DFT results

Q: What does r²SCAN molecular dynamics give for one impact of a neutral 25 eV Ne atom on isolated graphene monolayer (incident along the normal, aimed at a point 0.1 Å from the highest C atom, on a line that passes 0.10 Å from C at the top and 1.36 Å from C at the top, slab at 0 K, depths below the host's highest atom, negative above it) (remark: one trajectory, not a mean)?
A: The kinetic energy of the projectile (at 0.8 fs) is 25.00 eV, the kinetic energy of the projectile (at 5 fs) is 24.63 eV, the kinetic energy of the projectile (at 9.3 fs) is 21.49 eV, the kinetic energy of the projectile (at 14.7 fs) is 7.24 eV, the kinetic energy of the projectile (at 15.8 fs) is 4.39 eV and the kinetic energy of the projectile (at 35.3 fs) is 1.66 eV.

Q: What does r²SCAN molecular dynamics give for one impact of a neutral 5 eV Cl atom on Si(100)-2×1 fully covered by Br-Si-Si-Br dimers (incident along the normal, on a line that passes 0.93 Å from Br 2.1 Å above the top and 0.70 Å from Si at the top, slab at 0 K, depths below the host's highest atom, negative above it) (remark: one trajectory, not a mean)?
A: The kinetic energy of the projectile (at 1.3 fs) is 5.29 eV, the kinetic energy of the projectile (at 13 fs) is 5.36 eV, the kinetic energy of the projectile (at 24.7 fs) is 5.38 eV, the kinetic energy of the projectile (at 36.6 fs) is 4.38 eV, the kinetic energy of the projectile (at 47.3 fs) is 1.66 eV and the kinetic energy of the projectile (at 56.3 fs) is 1.62 eV.